First-principles data

Calculations on ZrO₂:Er (Pca2₁, 6.25% cation-site substitution, 1.56% of O sites vacant for charge balance) (lattice-matched to the polar phase's (001) plane under -2% biaxial strain, own minimum-energy orientation, cation disorder from a single Zr₃₀Er₂O₆₃ SQS) with r2SCAN+rVV10 (remark: not checked against measurements) yield a shortest edge of the pseudocubic cell of 4.974 Å, a middle edge of the pseudocubic cell of 5.173 Å and a longest edge of the pseudocubic cell of 5.303 Å. With r2SCAN+rVV10, we obtain for the non-polar Pbcn phase of HfO₂ with 6.25% of the cations replaced by Al and 3.12% by W (0 GPa, Hf₂₉Al₂WO₆₄ quasirandom supercell, single configuration) (remark: not checked against measurements) a shortest edge of the pseudocubic cell of 4.867 Å, a middle edge of the pseudocubic cell of 5.165 Å and a longest edge of the pseudocubic cell of 5.672 Å. With DFT (LDA), we obtain for antipolar orthorhombic Pbca HfO₂ with cation fractions of 6.25% barium and 12.5% niobium (0 GPa, Hf₂₆Nb₄Ba₂O₆₄ quasirandom supercell, single configuration) (remark: not checked against measurements) a shortest edge of the pseudocubic cell of 4.983 Å, a middle edge of the pseudocubic cell of 5.034 Å and a longest edge of the pseudocubic cell of 5.209 Å. With DFT (r2SCAN), we obtain for polar orthorhombic (Pca21) Hf0.5Zr0.5O2 (clamped to the polar phase's (101) plane at 0% biaxial strain, in its own lowest orientation, one quasi-random Hf16Zr16O64 cell) (remark: not checked against measurements) a shortest edge of the pseudocubic cell of 5.051 Å, a middle edge of the pseudocubic cell of 5.078 Å and a longest edge of the pseudocubic cell of 5.265 Å. With r2SCAN+rVV10, we obtain for Gd-substituted Pbca HfO₂ (antipolar orthorhombic), Gd/(all cations) = 12.5%, compensating O vacancy site fraction = 3.12% (lattice-matched to the polar phase's (001) plane under -2% biaxial strain, own minimum-energy orientation, cation disorder from a single Hf₂₈Gd₄O₆₂ SQS) (remark: not checked against measurements) a shortest edge of the pseudocubic cell of 4.964 Å, a middle edge of the pseudocubic cell of 5.151 Å and a longest edge of the pseudocubic cell of 5.280 Å. Calculations on antipolar orthorhombic (Pbca) ZrO2 with N on 1.56% of the anion sites and H on 1.56% of the anion sites (σ = 0, Zr₃₂O₆₂NH supercell) with DFT (LDA) (remark: not checked against measurements) yield a shortest edge of the pseudocubic cell of 4.988 Å, a middle edge of the pseudocubic cell of 5.039 Å and a longest edge of the pseudocubic cell of 5.208 Å. With DFT (r2SCAN), we obtain for polar orthorhombic (Pca21) ZrO2 with Ba on 6.25% of the cation sites and compensating vacancies on 3.12% of the O sites (clamped to the polar phase's (111) plane at -2% biaxial strain, in its own lowest orientation, one quasi-random Zr30Ba2O62 cell) (remark: not checked against measurements) a shortest edge of the pseudocubic cell of 5.039 Å, a middle edge of the pseudocubic cell of 5.131 Å and a longest edge of the pseudocubic cell of 5.294 Å.